First-principles data

Formula & Symmetry & Case & Theory & Remark & Result & observed \\
\hline
tetragonal CaB2C2(100) surface & I4/mcm & t_film = 10.7 Å & GAM & - & calculated band gap 1.38 eV & - \\
AlVO4 & C2/m & (001) surface, 12.1 Å film & r2SCAN meta-GGA & - & electron affinity 4.96 eV & - \\
L21 UNi2In & - & - & r2SCAN meta-GGA & - & energy of formation -0.07 eV/atom & - \\
cubic CuAuSn(110) surface & F-43m & t_film = 10.7 Å & optB86b-vdW & - & work function 4.73 eV & - \\
tetragonal Ca2ScPd3As4 & P-4m2 & neutral Pd vacancy (8-fold site), 40-atom host supercell, chemical potentials taken from the elemental phases & DFT (PBEsol) & - & defect formation energy 1.62 eV & - \\
monoclinic BeZn3SeTe3 & Cm & neutral Se vacancy, 32 atoms per supercell & HSE06 hybrid DFT & - & mean outward shift of the defect site's first shell of neighbours 0.067 Å; largest shift of a host atom 1.042 Å & - \\
anti-ThCr2Si2-type La2BiO2 & - & Nb dopant on a Bi site, 1 in every 5 substituted & r²SCAN+SOC & - & substitution energy 5.19 eV & - \\
B4PAs2Sb & R3m & neutral As vacancy (site 1 of 2), 32-atom cell & PBEsol+SOC & doubtful: the cell, or its vacuum, may be too small for this result & largest spin moment on one atom 0.319 μB & - \\
cubic Cs2NpBr6 & Fm-3m & K dopant on a Cs site, 1 in every 8 substituted & PET-OMat-S (machine-learned potential) & - & substitution energy 0.47 eV & - \\
trigonal Hf3Ti2Se9Te & P3m1 & neutral antisite Te on the Ti sublattice (next to 6 Se), 45 atoms per supercell & mBEEF & - & density of states within about 0.4 eV of the Fermi level 0.207 states/eV per atom & - \\
tetragonal SrCa2Au(110) surface & P4mm & t_film = 5.3 Å & DFT-LDA & - & density of states within about 0.2 eV of the Fermi level 0.817 states/eV per atom & - \\
orthorhombic TaCo(010) surface & Cmcm & t_film = 8.3 Å & HISS & - & work function 3.84 eV & - \\
211 MAX phase Nb2AlC & - & - & HSE06 hybrid DFT & - & density of states within about 0.4 eV of the Fermi level 0.286 states/eV per atom & - \\
cubic Ba2Ir3O9 & I23 & P dopant on an O site (site 2 of 2), 1 in every 18 substituted & DFT-LDA & - & density of states within about 0.4 eV of the Fermi level 0.499 states/eV per atom & - \\
SrHfO3 & R-3 & neutral Li interstitial, 30-atom cell & mBJ & - & net spin moment of the cell 1 μB; largest spin moment on one atom 0.053 μB & - \\
rhombohedral Hg2Zn6S5Se3 & R3m & Cl dopant on a Se site (site 1 of 3), 1 in every 9 substituted & SOGGA & - & calculated gap between filled and empty levels 0.000 eV & - \\
Li9BiSb2 & Immm & (001) surface, 13.9 Å film & PET-MAD-S 1.6 (machine-learned potential) & - & surface energy 0.58 J/m2 & - \\
trigonal Zr5Te6 & P-3m1 & Mg dopant on a Zr site (site 1 of 4), 1 in every 15 substituted & HISS & - & density of states within about 0.4 eV of the Fermi level 0.441 states/eV per atom & - \\
tetragonal ordered In0.75Ga0.25Sb & P-4m2 & - & r²SCAN+D3(BJ)-ATM & - & calculated gap between filled and empty levels 0.058 eV & - \\
orthorhombic V3MoRu12 & Imm2 & - & DFT (PBEsol) & - & shear modulus (Hill average) 141.9 GPa; Young's modulus (Hill average) 369.0 GPa; highest zone-centre vibration of the computed cell 260.7 cm⁻¹; Poisson's ratio (Hill average) 0.300; longitudinal speed of sound in a polycrystal 6.621 km/s; transverse speed of sound in a polycrystal 3.540 km/s & - \\
double perovskite Ba2LuSbO6 & - & neutral antisite Sb on the Lu sublattice, 40-atom host supercell, chemical potentials taken from the elemental phases & MACE-MPA-0 (machine-learned potential) & - & defect formation energy 7.11 eV & - \\
MgZnGa4O8 & R3m & Cd substituting for Ga (4-fold site), 1 in 16 & DFT (PBEsol) & doubtful: the moment doesn't fit the electron count, so bands are partly filled on this k-mesh & calculated widest gap near the Fermi level 2.357 eV; calculated gap between filled and empty levels 0.000 eV & undoped Zn0.5Mg0.5Ga2O4 (alloy, spinel, Fd-3m): optical gap 4.75 eV (single crystal, pseudo-direct, optical absorption) \\
orthorhombic Ta2MoWIr6Co6 & Imm2 & - & HSE06 hybrid DFT & - & calculated band gap 0.00 eV & - \\
double perovskite MgLa2ZrO6 & - & - & HSE06 hybrid DFT & - & volume 13.2 Å³/atom & - \\
tetragonal Cs3H2F & I4/mmm & - & r2SCAN meta-GGA & - & mean electron mass 0.54 m_e & - \\
L21 MnCo2Sn & - & Ge dopant on a Co site, 6.25% Ge substitution & DFT (PBEsol) & - & lattice constant a 5.944 Å; mean distance from the doped site to its 8 nearest neighbours 2.643 Å; change in volume per atom 2.238 % & - \\
CaWO4 & C2/c & Mg substituting for Ca, 1 in 4 & HISS & - & calculated widest gap near the Fermi level 6.409 eV; calculated gap between filled and empty levels 6.409 eV & - \\
monoclinic Ta3VFe4P4 & Pm & - & PET-OMat-S (machine-learned potential) & - & bulk modulus 252 GPa & - \\
cubic MoCr & Fd-3m & - & PET-OMat-S+D3(BJ) (machine-learned potential) & - & volume 13.3 Å³/atom & - \\
hexagonal lithium peroxide (LiO) & P-6m2 & (11-20) slab, t_film = 6.2 Å & HSE12 & - & electron affinity 0.88 eV & - \\
orthorhombic CsKMgPb & Ama2 & Na dopant on a K site, 1 in every 8 substituted & r2SCAN meta-GGA & - & substitution energy 0.32 eV & - \\
orthorhombic LiAgCu4Ga2S8 & Amm2 & - & PET-OMat-S (machine-learned potential) & - & shear modulus (Hill average) 15.35 GPa; Young's modulus (Hill average) 42.74 GPa; highest zone-centre vibration of the computed cell 372.0 cm⁻¹; energy of mixing from AgCu2GaS4 and LiCu2GaS4 in the I-42m structure -2.080 meV/atom; Poisson's ratio (Hill average) 0.392; longitudinal speed of sound in a polycrystal 4.584 km/s & - \\